DFT results

r2SCAN + SOC run on LiMnTiO4 [C2/c] finished: local orbital moment on Mn with [0.49 0 1] as the spin quantisation axis = -0.019 Bohr magnetons, μ_orb of Mn (spins ∥ b) = -0.004 Bohr magnetons
r2SCAN+rVV10 run on Pd(111)–LiTaO3(11−20) interface (remark: this method failed a lab check: a work of adhesion's change between two substrates) finished: interfacial work of separation = 1.01 J/m^2, interfacial work of adhesion (bounded above by 2γ of the metal) = 1.01 J/m^2, angle of contact = 118 °
r2SCAN+rVV10 with HSE06 band edges run on 6H SiC(0001)B/MgPSe3(0001) heterointerface finished: valence band offset ΔEv (positive if lower in the substrate) = 1.25 eV, conduction band offset ΔEc (positive if lower in the substrate) = 1.17 eV
r2SCAN with HSE06 band edges run on Y on AlSb(001) (remark: this method failed a lab check: a barrier's change between two contacts on one III–V crystal; this method failed a lab check: a barrier's change between two nitrides or other such compounds on Si or Ge) finished: n-type Schottky barrier = 0.57 eV
DFT-r2SCAN run on Pd6AuZn3 [P21/m], 197Au Mössbauer spectrum finished: QS(Au) = 0.24 mm/s, principal component of the electric field gradient at the gold site = 2.12 ×10²¹ V/m², η of the EFG at Au = 0.62
DFT-r2SCAN run on BaPdPtGa2 [P4/nmm] finished: principal component of the electric field gradient at the barium site = -0.21 ×10²¹ V/m², magnitude of CQ(Ba) = 1.22 MHz, highest NQR transition frequency for Ba = 0.608 MHz
DFT-r2SCAN run on BaRh(SO4)2 [P-1] finished: hole eff. mass (5° from a) = 7.5 m₀, hole mass 10° off the (010) normal = 44 m₀
DFT-r2SCAN run on IrPt2Zn4 [Cmmm] finished: principal component of the electric field gradient at the iridium site = -12.7 ×10²¹ V/m², η of the EFG at Ir = 0.71, magnitude of CQ(Ir) = 251 MHz, highest NQR transition frequency for Ir = 136 MHz, principal component of the electric field gradient at the platinum site = -6.08 ×10²¹ V/m², η of the EFG at Pt = 0.57
HSE06 + SOC run on BiTeSe3 [P21/m], electrons finished: 900 K Seebeck coefficient when doped to 1e+18 carriers per cubic centimeter = -2 μV K⁻¹, 900 K Seebeck coefficient when doped to 1e+19 carriers per cubic centimeter = -2 μV K⁻¹, 900 K Seebeck coefficient when doped to 1e+20 carriers per cubic centimeter = -2 μV K⁻¹, 900 K Seebeck coefficient when doped to 1e+21 carriers per cubic centimeter = -3 μV K⁻¹
r2SCAN+rVV10 run on HgCdTeS [R3m] finished: principal component of the electric field gradient at the mercury site = -3.08 ×10²¹ V/m², η of the EFG at Hg = 0.00, magnitude of CQ(Hg) = 28.8 MHz, highest NQR transition frequency for Hg = 14.4 MHz
r2SCAN with HSE06 band edges run on γ-TeO2 [P212121], Fe on Te's site finished: trap level Et − Ev (2+/1+) = 0.25 eV, trap level Et − Ev (1+/0) = 1.01 eV
HSE06 + SOC run on Cu2ZnGeSe2S2 [Fmm2], valence-band holes finished: 900 K Seebeck coefficient when doped to 1e+18 carriers per cubic centimeter = 673 μV K⁻¹, 900 K Seebeck coefficient when doped to 1e+19 carriers per cubic centimeter = 482 μV K⁻¹, 900 K Seebeck coefficient when doped to 1e+20 carriers per cubic centimeter = 296 μV K⁻¹, 900 K Seebeck coefficient when doped to 1e+21 carriers per cubic centimeter = 157 μV K⁻¹
DFT-r2SCAN run on Li8OsO6 [P-1], 189Os Mössbauer spectrum finished: e²qQ for Os = 17.72 mm/s, principal component of the electric field gradient at the osmium site = 24.9 ×10²¹ V/m², η of the EFG at Os = 0.45
DFT-HSE06 run on amorphous SnO2, Mn on Sn's site, mean over sites (remark: this method failed its lab check; a learned potential made the glass) finished: Hubbard correlation energy U_eff of the center with charge -1 = 1.39 eV
r2SCAN+rVV10 run on ordered Mg0.5Hg0.5Se [P3m1] finished: magnitude of CQ(Hg) = 225 MHz, highest NQR transition frequency for Hg = 113 MHz
DFT-HSE06 run on Ca3Pa2PuAs6 [C2/m] finished: computed band gap = 0.51 eV
r2SCAN + SOC run on Sc3MgCo2 [P4/mmm] finished: magnetocrystalline anisotropy coefficient = -0.040 MJ/m³, E_MAE = -0.014 meV per magnetic atom
DFT-r2SCAN run on Ba4Zn3F14 [P-62m] (remark: signs depend on the cell's orientation) finished: Pockels tensor component r11 = 0.06 pm/V
DFT-r2SCAN run on Mn2WGe [Pmmm] (remark: The state that began with all its spins parallel lies 26 meV per spin above this order in r2SCAN, which is far more than in the model. So its spins don't follow the model, and none of these values can be relied on) finished: Weiss constant θ = 1440 K
r2SCAN + SOC run on ordered W0.5Mo0.5Cr7 [P4/mmm] finished: W orbital moment for magnetization along the c axis = -0.022 Bohr magnetons, Mo orbital moment for magnetization along the c axis = -0.005 Bohr magnetons, local orbital moment on W for spin quantisation along the a axis = -0.024 Bohr magnetons, local orbital moment on Mo for spin quantisation along the a axis = -0.007 Bohr magnetons
r2SCAN+U+rVV10 shifted to the HSE06 gap run on LiFe2Br8 [P-1] finished: computed energy difference ΔE (absorption onset minus band gap) = 0.02 eV, energy at which direct absorption first reaches 10 per micrometre = 1.47 eV, absorption coefficient at 589 nm from direct transitions = 6.2 per μm, limiting efficiency of a 0.5-micrometre-thick solar cell based on the direct absorption spectrum = 32.9 %
DFT-r2SCAN run on VRhAu [Cmcm], 197Au Mössbauer spectrum finished: QS(Au) = -1.75 mm/s, principal component of the electric field gradient at the gold site = -16.0 ×10²¹ V/m², η of the EFG at Au = 0.44
DFT-r2SCAN run on Ni14IrGe [Amm2], 193Ir Mössbauer spectrum finished: QS(Ir) = -1.19 mm/s, principal component of the electric field gradient at the iridium site = -7.72 ×10²¹ V/m², η of the EFG at Ir = 0.03
DFT-r2SCAN run on RuRh2IrGa4 [R-3m] finished: principal component of the electric field gradient at the iridium site = 2.62 ×10²¹ V/m², η of the EFG at Ir = 0.00, magnitude of CQ(Ir) = 51.7 MHz, highest NQR transition frequency for Ir = 25.9 MHz
r2SCAN+U run on Y2Co(SO4)2(TeO3)2 [P-1], at 300 K finished: κL = 2.2 W/m·K, lattice thermal conductivity κ_pure of isotopically pure material = 2.2 W/m·K, lattice thermal conductivity including grain-boundary scattering (100 nm grains) = 1.8 W/m·K, lattice thermal diffusivity (D_lat) = 1.0 mm²/s, heat-capacity-weighted phonon–phonon linewidth in per cent of frequency = 2.4
r2SCAN with HSE06 band edges run on In6WO12 [R-3], W_In center, in the growth regime where the defect forms most readily (remark: further charges may be stable) finished: charge-state +3 formation energy (EF at the VB maximum) = -8.49 eV, charge-state +2 formation energy (EF at the VB maximum) = -5.45 eV
DFT-r2SCAN run on Sr6MgAu [Amm2], 197Au Mössbauer spectrum finished: QS(Au) = 1.25 mm/s, principal component of the electric field gradient at the gold site = 11.8 ×10²¹ V/m², η of the EFG at Au = 0.00
r2SCAN+U run on Y2MnO4(AsO4) [I-4m2] finished: per-axis rms displacement of Y atoms from equilibrium at 0 K = 0.035 Å, per-axis rms displacement of Mn atoms from equilibrium at 0 K = 0.037 Å, per-axis rms displacement of As atoms from equilibrium at 0 K = 0.034 Å, per-axis rms displacement of O atoms from equilibrium at 0 K = 0.060 Å
r2SCAN with HSE06 band edges run on Ba2TiSnO6 [Fm-3m], La on Ba's site, in the growth that favours it most (remark: further charges may be stable) finished: defect formation energy at mid-gap = -0.50 eV
DFT-r2SCAN run on Mg4Au2In [R-3m] finished: principal component of the electric field gradient at the gold site = 1.48 ×10²¹ V/m², η of the EFG at Au = 0.00, magnitude of CQ(Au) = 19.6 MHz, highest NQR transition frequency for Au = 9.78 MHz
DFT-r2SCAN run on Tb2AuAl6Si4 [R-3m] finished: principal component of the electric field gradient at the gold site = 7.97 ×10²¹ V/m², η of the EFG at Au = 0.00, magnitude of CQ(Au) = 105 MHz, highest NQR transition frequency for Au = 52.7 MHz
DFT-r2SCAN run on YIrCuSi2 [I-4m2] finished: principal component of the electric field gradient at the iridium site = -14.3 ×10²¹ V/m², η of the EFG at Ir = 0.00, magnitude of CQ(Ir) = 282 MHz, highest NQR transition frequency for Ir = 141 MHz